First-principles data

NiPdB2 (#31) by r2SCAN+rVV10 -> DOS within ~0.2 eV of E_F 0.359 states/eV per atom
YMn2Cu (R3m), on the lattice of YMn2Zn by BEEF-vdW -> DOS within ~0.2 eV of E_F 0.627 states/eV per atom, average Fermi velocity 1.670 10⁵ m/s, highest spin moment of any atom 0.000 μ_B